Computed values

wurtzite AlN with Mg on 16.7% of the cation sites and Zr on 16.7% of the cation sites, (0001) film at -2% biaxial strain, one quasi-random Al32Mg8Zr8N48 cell by PBEsol (remark: the same calculation in r2SCAN+rVV10 missed its lab check) → electromechanical coupling kt² 10.9 %
Lu-substituted GaN in the layered hexagonal phase, kept flat, with Lu at 16.7% cation-site occupancy, on a wurtzite-phase (0001) template at +1% epitaxial strain, single quasirandom Ga40Lu8N48 supercell by PBEsol (remark: not checked against measurements) → lattice constant a 3.301 Å, lattice constant c 4.939 Å
amorphous SiO2 with 1.4 free OH per nm², etch step (*O)3Si(OH) + HF(g) → (*O)2SiF(OH) + *OH (HF breaking the Si-O back bond), at the Si that starts bonded to O at 1.62, O at 1.64, O at 1.64 and O at 1.66 Å, whose 1.64 Å bond breaks, 1.45 nm² cell by transition-state theory on rev-vdW-DF2//r²SCAN+rVV10 (remark: r2SCAN+rVV10 missed its lab check on barriers; one patch of a glass that a learned potential made; one site of one small amorphous model; the surface is metastable, as it has a lower form) → log10 of the rate of crossing the barrier in s⁻¹ (from the gas at 1 Torr, per free site, 25 °C) -6.0, log10 of the rate of crossing the barrier in s⁻¹ (from the gas at 1 Torr, per free site, 250 °C) -2.6, log10 of the rate of crossing the barrier in s⁻¹ (from the gas at 1 Torr, per free site, 600 °C) -0.8
model native oxide of Mo: a-MoO3, 4.1 OH nm⁻², bis(cyclopentadienyl)dimethylhafnium adsorbed, supercell area 1.46 nm², p_gas = 10 Pa by transition-state theory on optB88-vdW//r²SCAN+rVV10 (remark: not checked against measurements; one patch of a glass that a learned potential made) → log10 of the equilibrium fractional coverage by the intact molecule, ignoring reactions (250 °C) -5.4
Cu in Fm-3m, Cl trapped at a vacancy, vacancies in equilibrium, under 1 bar of Cl2, if no compound forms by PBEsol on rescaled r²SCAN geometries (remark: not checked against measurements) → log10 of the solubility in Cl atoms per host atom (100 °C) -25.7, log10 of the solubility in Cl atoms per host atom (400 °C) -15.7, log10 of the solubility in Cl atoms per host atom (800 °C) -11.0
Sc,Nb co-doped antipolar orthorhombic Pbca ZrO2 with 3.12% Sc and 3.12% Nb on the cation sites, no applied stress, one SQS realization with cell contents Zr30ScNbO64 by r²SCAN+rVV10 → effective coordination number of O 3.4, mean bond length of O 2.142 Å
amorphous TiO2 with 4.1 OH/nm², reaction pyridine → C5H5N(H)* (in which the surface's O-H bond parts, with what it took from the surface in brackets), supercell area 1.46 nm², p_gas = 10 Pa by transition-state theory on optB88-vdW//r²SCAN+rVV10 (remark: r2SCAN+rVV10 missed its lab check on sticking probabilities; no saddle was found; one patch of a glass that a learned potential made) → log10 of the forward rate per site in s⁻¹, ignoring the reverse reaction (250 °C) 4.4
Ta on W's site beside an adatom of H in free-standing monolayer 2H-WS2 by rev-vdW-DF2 (remark: the same atoms are lower as another defect; a lower bound, as the guest's own compounds aren't counted; not checked against measurements) → formation energy when neutral (W-rich, with Ta from bcc Ta and H from H2 gas) -0.05 eV, formation energy when neutral (S-rich, with Ta from bcc Ta and H from H2 gas) -2.54 eV
LaRh3B2 in P6/mmm, No. 191, r2SCAN-relaxed structure by LAK → product ρλ of resistivity and mean free path (constant mean free path, along a) 22.5 ×10⁻¹⁶ Ω m², product ρλ of resistivity and mean free path (constant mean free path, along c) 5.30 ×10⁻¹⁶ Ω m², product ρλ of resistivity and mean free path (constant mean free path, from the conductivity's mean over directions) 10.8 ×10⁻¹⁶ Ω m²
the reaction cyclo[CH(O)CHCHCHCHCH]* + O* → cyclo[CCHCH(O)CHCHCH]* + OH* on Ru(10-15) by rev-vdW-DF2 (remark: this method missed its lab check) → activation barrier from the separately adsorbed reactants 1.21 eV
rutile-phase TiO2 containing 1 Be in place of Ti and 1 vacant O site per 8 formula units, energetically preferred among sampled configurations, mechanically free, P1 structure by r²SCAN+rVV10 (remark: not checked against measurements) → effective coordination number of Ti 5.3, largest displacement of Ti from its ideal site 0.36 Å, largest displacement of O from its ideal site 0.17 Å
Si_C defect near the polar-face SiO2/4H-SiC interface, 1.1 Å into the 4H-SiC from interface 1, the Si face, (0001), of 4H-SiC against SiO2, at a site bonded to 4 Si, Fermi level at the VBM of 4H-SiC, against Si and graphite by HSE06 (remark: one site in one model; not checked against measurements) → formation energy (charge +2) 3.20 eV, formation energy (charge +1) 3.04 eV, formation energy (charge 0) 3.19 eV
m-zirconium dioxide, Zr-site vacancy, charge -3, spin 1/2, about C1 symmetry, nucleus: Zr with 7 O at 2.04 to 2.29 Å, 2.06 Å from the atom with the most spin by r²SCAN on HSE06 geometries (remark: this charge is never the stable one; the isotropic part lacks core polarization; in a test radical the isotropic part was over 25% off the all-electron value) → axial ⁹¹Zr hyperfine coupling b (A∥ = a + 2b) -1.70 MHz
SiO2/Si(001) structure after nitridation, Si atom (bonded to 4 O at 1.60 to 1.63 Å; bonded to the added O; 2.2 Å into the amorphous SiO2 from the interface) at an N dangling bond (backed by two Si) with O in place of the N (charge 0; 1.9 Å into the amorphous SiO2 from the interface) in a stack by r²SCAN ΔSCF on HSE06 geometries (remark: atoms' shifts narrowly missed their lab check; one small model of the interface; the frozen core made Si's shifts 12% too large in test molecules; includes this model's interface dipole) → core-level Si 2p binding-energy shift (relative to the mean line inside the Si without the defect) 3.98 eV
bare CoSi2(111), ending in a Si-Co-Si trilayer, F atom (in F4Mo; bonded to Mo; one of 3 alike) of reacted MoF6 (split into F4Mo (on Co and Si) and 2 × F (on Si)), coverage 0.91 per nm² by RPBE ΔSCF on r²SCAN+rVV10 geometries (remark: not checked against measurements; other products may be lower) → core-level F 1s binding-energy shift (relative to F bonded to Mo in gaseous MoF6, after adding the adsorbate-free surface's work function) -3.52 eV
the reaction Al(MeCp)(CH3)2* → Al(MeCp)(CH3)* + CH3* on Al/Sc-terminated Al3Sc(111) by r²SCAN+rVV10//rev-vdW-DF2 (remark: the same calculation in rev-vdW-DF2 missed its lab check) → activation barrier from the adsorbed reactant 0.46 eV, energy of the transition state relative to the gas-phase reactant -1.07 eV
amorphous HfF4, reaction HfI4* → Hf vacancy + HfI4(g) at a top Hf atom (originally bonded to 6 F), 1.39 nm² cell by RPBE//r²SCAN+rVV10 (remark: not checked against measurements; a state may be metastable; one site of one small amorphous model) → desorption energy of the etch product -1.09 eV
aluminum in Fm-3m, No. 225, cleavage along a (111) plane doped with Te at Al sites, tellurium sheet concentration 3.63/nm², equivalent to 1 in every 4 primitive planar cells, neutral supercell, split at an interlayer distance of 2.30 Å by r²SCAN+rVV10 on r²SCAN geometries (remark: not checked against measurements; the guests' form in the crystal is probably only metastable) → change in the rigid work of separation per Te atom (from the pure crystal's) -1.05 eV, peak traction (in rigid separation, estimated at r2SCAN's peak opening) 8.71 GPa, relative change in the peak traction (from the pure crystal's, estimated at r2SCAN's peak opening) -37.8 %
Be-substituted ZnO in the layered hexagonal phase, kept flat, with Be at 50% cation-site occupancy, no applied stress, one SQS realization with cell contents Zn24Be24O48 by PBEsol (remark: not checked against measurements) → lattice constant a 3.026 Å, lattice constant c 4.810 Å
rhombohedral YOF in R-3m, Gd on Y's site by G0W0@r²SCAN + r²SCAN relaxation energies (remark: the carriers may be the host's own; a charge may not be stable; the host's gap may be too narrow; the carriers probably lie mostly on the host's atoms; not converged with the cell's size; not checked against measurements; 4f levels left out) → transition level above valence band (-1/-2) 6.93 eV
2×1 reconstruction of the clean Ge(001) surface, reaction SiCl2(g) → SiCl2* (addition to dangling bonds; the Si atom bridges the two sites) at the two atoms of one dimer (bare Ge and bare Ge), cell cross-section 2.56 nm² parallel to the surface by r²SCAN+rVV10 → length of the new Si-Ge bond in the product (shorter of two) 2.35 Å, length of the new Si-Ge bond in the product (longer of two) 2.37 Å
the gas-phase dissociative ionization e⁻ + SeHI → SeI + H⁺ + 2 e⁻ by B2GP-PLYP-D3(BJ)//ωB97X-D3(BJ) (remark: not checked against measurements) → thermochemical threshold energy at 0 K 16.42 eV
gas-phase silylation TS for CrO2Cl2 + Si2H6 → CrO2(SiH3)Cl + SiH3Cl, singlet pathway by ωB97X-D3(BJ) → Cr-Cl distance (breaking bond) 2.28 Å, Cr-Cl Mayer bond order (breaking bond) 0.77, Si-Si distance (breaking bond) 2.55 Å, Si-Si Mayer bond order (breaking bond) 0.45, Cr-Si distance (forming bond) 2.61 Å, Cr-Si Mayer bond order (forming bond) 0.54
B in place of one N atom 4.8 Å below the N-terminated ε-TaN(10-11) surface by rev-vdW-DF2 (remark: this method missed its lab check on pure metals) → substitution energy (B taken from gaseous BH3 minus 3/2 H2, N returned to gaseous NH3 minus 3/2 H2) 1.00 eV